First-principles data

Q: What does DFT (PBEsol) give for YZr2O5Cl [P21/c]?
A: The bulk modulus K is 74 GPa.

Q: What does r2SCAN meta-GGA give for Al₂Li₂MgS₅ [P2₁, no. 4]?
A: The atomic volume is 20.4 A^3/atom.